## In2AlPSb2 (Cm)
DFT-HSE06 results
a-axis lattice constant: 14.44 Å
unit cell dimension b: 4.387 Å
lattice parameter c: 6.192 Å
mass density: 4.959 g cm⁻³
mean nearest-neighbour (NN) spacing: 2.541 Å
lattice angle β of the conventional cell: 115.0 °

## Pt3TeS5 (#8)
r²SCAN+D3(BJ) results
a-axis lattice constant: 12.14 Å
unit cell dimension b: 3.628 Å
lattice parameter c: 8.207 Å
mass density: 8.124 g cm⁻³
mean nearest-neighbour (NN) spacing: 2.413 Å
lattice angle β of the conventional cell: 99.14 °